First-principles data

r2SCAN, harmonic predicts that lanthanum tantalum oxynitride (LaTaON2) (Pmc21, orthorhombic) has a minimum optical phonon frequency at q = 0 (r2SCAN, imaginary given as negative) of 67 cm-1, a highest q = 0 phonon frequency from the analytic part of the r2SCAN dynamical matrix of 925 cm-1, a lowest phonon frequency at cell-doubling wave vectors from r2SCAN (negative values denote imaginary modes) of 38 cm-1, a largest-magnitude imaginary frequency in the r2SCAN phonon spectrum (shown as negative, 0 if none) of 0 cm-1, an ω_max (r2SCAN) of 952 cm-1 and a mode-averaged phonon frequency ω_avg from the r2SCAN meta-GGA of 327 cm-1.
r2SCAN+rVV10, harmonic predicts that Bi1 Li2 Pb1 (Fm-3m, cubic) has a minimum optical phonon frequency at q = 0 (r2SCAN, imaginary given as negative) of 68 cm-1, a highest q = 0 phonon frequency from the analytic part of the r2SCAN dynamical matrix of 238 cm-1, a lowest phonon frequency at cell-doubling wave vectors from r2SCAN (negative values denote imaginary modes) of 33 cm-1, a largest-magnitude imaginary frequency in the r2SCAN phonon spectrum (shown as negative, 0 if none) of 0 cm-1, an ω_max (r2SCAN) of 256 cm-1 and a mode-averaged phonon frequency ω_avg from the r2SCAN meta-GGA of 142 cm-1.